Calculated properties

InAlS3 (indium aluminum sulfide) (space group Cm, No. 8) | PET-OMat-S+D3(BJ) (machine-learned potential) | minimum optical phonon frequency ω_min at the Γ point (imaginary modes negative) 49.30 cm^-1
RuRh2Co2 (space group I4/mmm) | PET-OMat-S (machine-learned potential) | minimum optical phonon frequency ω_min at the Γ point (imaginary modes negative) 121.4 cm^-1
GeSn2N4 (space group P21/m, No. 11) | MACE-MPA-0 (machine-learned potential) | minimum optical phonon frequency ω_min at the Γ point (imaginary modes negative) 59.70 cm^-1
B4N3P (space group Cm, No. 8) | PET-OMat-S (machine-learned potential) | minimum optical phonon frequency ω_min at the Γ point (imaginary modes negative) 289.7 cm^-1
TiNbSi4 (titanium niobium silicide) (space group F222, No. 22) | PET-OMAD-S (machine-learned potential) | minimum optical phonon frequency ω_min at the Γ point (imaginary modes negative) 177.8 cm^-1
CoNiGeSi (space group Pmc21, No. 26) | DFT (PBEsol) | minimum optical phonon frequency ω_min at the Γ point (imaginary modes negative) 127.2 cm^-1
Fe-Co-Ni compound FeCoNi2 (space group P4mm, No. 99) | DFT (PBEsol) | minimum optical phonon frequency ω_min at the Γ point (imaginary modes negative) 134.5 cm^-1
HfW2CrN2 (hafnium tungsten chromium nitride) (space group P4mm, No. 99) | PET-OMat-S (machine-learned potential) | minimum optical phonon frequency ω_min at the Γ point (imaginary modes negative) 106.6 cm^-1
Cd2HgCl6 (cadmium mercury chloride) (space group C2/m, No. 12) | PET-OMat-S+D3(BJ) (machine-learned potential) | minimum optical phonon frequency ω_min at the Γ point (imaginary modes negative) 30.14 cm^-1
LaNi2SiGe (space group I4mm, No. 107) | SevenNet-0 (machine-learned potential) | minimum optical phonon frequency ω_min at the Γ point (imaginary modes negative) 74.97 cm^-1
Sn2GeSe6 (space group C2/m, No. 12) | SevenNet-0+D3(BJ) (machine-learned potential) | minimum optical phonon frequency ω_min at the Γ point (imaginary modes negative) 36.30 cm^-1
MnRhP4 (manganese rhodium phosphide) (space group P2/m, No. 10) | MACE-MPA-0 (machine-learned potential) | minimum optical phonon frequency ω_min at the Γ point (imaginary modes negative) 168.1 cm^-1
Sc4AlN5 (space group C2/m) | DFT (PBEsol) | minimum optical phonon frequency ω_min at the Γ point (imaginary modes negative) 205.3 cm^-1
Al5P3As2 (space group R3m) | DFT (PBE) | minimum optical phonon frequency ω_min at the Γ point (imaginary modes negative) 56.51 cm^-1
RuNiSi2 (ruthenium nickel silicide) (space group P21, No. 4) | SevenNet-l3i5 (machine-learned potential) | minimum optical phonon frequency ω_min at the Γ point (imaginary modes negative) 106.2 cm^-1
CoCu (space group P-6m2) | DFT (PBE) | minimum optical phonon frequency ω_min at the Γ point (imaginary modes negative) 114.3 cm^-1